Q: What does r²SCAN+rVV10 give for α-SrBr2?
A: The shear modulus G is 14.7 GPa, the modulus of elasticity is 37.4 GPa, the Poisson's ratio σ is 0.28, the ρ_calc is 4.33 g/cc, the bulk modulus is 27.1 GPa and the universal anisotropy index (5G_V/G_R + K_V/K_R − 6) is 0.17.
As measured, SrBr2 (P4/n) has a density of 4.216 g/cm³ (tetragonal, 298 K).

Task: estimate the r²SCAN result for As1 Gd1 Pt1 (P63/mmc).
Answer: shear modulus G 47.8 GPa, modulus of elasticity 126 GPa, Poisson's ratio σ 0.32, ρ_calc 11.5 g/cc, bulk modulus 112 GPa and universal anisotropy index (5G_V/G_R + K_V/K_R − 6) 0.33